First-principles data

r2SCAN+rVV10 run on PtSr2As3 in Fmmm, No. 69 finished: NN Pt–As separation = 2.40 Å, NN As–As separation = 2.43 Å, NN Sr–As separation = 3.08 Å
DFT (r2SCAN) run on double perovskite InKCs2F6 finished: E_form = -3.02 eV atom⁻¹
hybrid DFT (HSE06) run on PuAgF6 in R-3, No. 148 finished: computed minimum vertical gap between the valence and conduction bands = 1.67 eV
hybrid DFT (HSE06) run on ordered ZnTe0.25Se0.75 in R3m, No. 160 finished: computed minimum vertical gap between the valence and conduction bands = 1.52 eV, computed band gap with SOC = 1.22 eV, computed direct band gap with SOC = 1.22 eV
DFT (r2SCAN) run on Ca5Rh in Pnma finished: ρλ along the worst axis = 31.8 ×10⁻¹⁶ Ω m²
DFT (r2SCAN) run on GaCoY3 in C2/m, No. 12 finished: NN Co–Co separation = 2.25 Å, NN Ga–Ga separation = 2.58 Å, NN Y–Co separation = 2.77 Å
r2SCAN+rVV10 run on C24H22ClNO3 in P1, No. 1 finished: energy separation ΔE to the next valence band = 0.22 eV
DFT (r2SCAN) run on SnPt3Ba2O12 in Cm, No. 8 finished: magnetization = 0.18 T, spin polarization of the density of states at the Fermi level = -99 %
DFT (r2SCAN) run on Mg7Ca2Ba3 in R-3m, No. 166 finished: unscreened plasma frequency = 2.59 eV, root-mean-square Fermi velocity = 3.03 ×10⁵ m/s, ρ·λ = 24.7 ×10⁻¹⁶ Ω m², lowest Drude plasma frequency = 2.37 eV, largest intraband plasma frequency = 2.69 eV, best-axis ρλ = 22.7 ×10⁻¹⁶ Ω m²
r2SCAN+U run on SrFeBP2O10H2 in C2/c, No. 15 finished: d ln M/d ln V = 0.01, K = 82.9 GPa
DFT (r2SCAN) run on Bi3GaO6 in Cmc21 finished: 6s orbital population per Bi atom (occupied states) = 1.8, Bi 6s-band center vs. VBM (occupied states) = -8.11 eV, 6p orbital population per Bi atom (occupied states) = 1.3, Bi 6p-band center vs. VBM (occupied states) = -3.56 eV, 4s orbital population per Ga atom (occupied states) = 0.5, Ga 4s-band center vs. VBM (occupied states) = -5.48 eV
r2SCAN+rVV10 run on PaCuRbTe4 in P21/m, No. 11 finished: E_form = -0.85 eV atom⁻¹
r2SCAN+rVV10 run on YPb2LiSe4 in P2/m, No. 10 finished: energy above the hull (EAH) = 53 meV per atom, cohesive energy = 4.14 eV atom⁻¹, density ρ = 6.60 g/cm3, formation energy E_f calculated with spin–orbit coupling (SOC) = -1.205 eV atom⁻¹
r2SCAN+U run on Cs2CaMnF6 in Fm-3m finished: electron band mass = 0.47 m₀
r2SCAN+U run on Pu3YK4O12 in P-1, No. 2 finished: energy above the hull (EAH) = 34 meV per atom, density ρ = 6.29 g/cm3
r2SCAN+rVV10 shifted to the HSE06 gap run on C15H15FN4O2S2 in P-1, No. 2 finished: principal refractive index at 589 nm (40° from a) = 1.74, index of refraction at 589 nm for light polarized 34° from the c-axis = 1.83, refractive index for 589 nm light polarised at an angle of 8° to the b-axis = 1.91
DFT (r2SCAN) run on AlZn3Pt12 in P4/mmm, No. 123 finished: Fermi-level density of states g(EF) in the presence of SOC = 0.89 per eV per atom, spin-orbit-corrected cohesive energy E_coh = 4.79 eV atom⁻¹
DFT (r2SCAN) run on Sc4Si3 in I-43d, No. 220 finished: shear modulus G = 56.6 GPa, elastic modulus = 140 GPa, Poisson coefficient = 0.24, density ρ = 3.19 g/cm3, K = 89.3 GPa, universal anisotropy factor AU = 0.27
DFT (r2SCAN) run on PdCoTi2 in P4/mmm, No. 123 finished: λ_dip (reflectance) = 610 nm, R at the reflectance dip = 38 %
r2SCAN+rVV10 run on Pu3CeRb3S8 in R-3m, No. 166 finished: magnetization = 0.39 T, spin polarization of the density of states at the Fermi level = 100 %
r2SCAN+U run on FeAs2O4 in P42/mbc, No. 135 finished: net magnetic moment μ = 0.00 μB per atom
DFT (r2SCAN) run on SnRu2Sc in P4/mmm, No. 123 finished: reflectance at 450 nm = 44 %, reflectance at 550 nm = 43 %, reflectance at 633 nm = 42 %, reflectance at 650 nm = 41 %
r2SCAN+rVV10 shifted to the HSE06 gap run on BiKTe2 in R-3m, No. 166 finished: n∞ = 3.33, ε∞ = 11.1, 589 nm refractive index = 4.74, long-wavelength Δn = 0.428, optical birefringence at 589 nm = 1.377, direct optical absorption onset E_onset at 1 μm⁻¹ = 1.90 eV
DFT (r2SCAN) run on Rb2BaCu2H6 in C2/m finished: NN Cu–H separation = 1.59 Å, NN Ba–H separation = 2.65 Å, NN Rb–H separation = 2.91 Å